Calculated properties

r²SCAN+rVV10 predicts that the Ni2B(101)/Rh(111) interface has a separation work of 4.62 J/m2, a min(W_sep, 2γ_metal) of 4.62 J/m2, a wetting angle of 43 ° and an interfacial separation of 1.71 Å.

r²SCAN+rVV10 gives Fm-3m Rb2O(111) on Immm Sr2PdO3(001) an ideal work of separation (W_sep) of 0.43 J/m2, a shortest interatomic distance across the interface of 2.73 Å and an interface dipole (ID) of -0.83 eV.

r²SCAN+rVV10 gives the layered boron nitride-type BN(0001)/CuPd(110) interface (remark: this method failed its lab check) a separation work of 0.59 J/m2, a min(W_sep, 2γ_metal) of 0.59 J/m2 and a wetting angle of 134 °.

r²SCAN+rVV10 predicts that the RuB2(210)/Cu(111) interface has a separation work of 3.08 J/m2, a min(W_sep, 2γ_metal) of 3.08 J/m2, a wetting angle of 49 ° and an interfacial separation of 1.22 Å.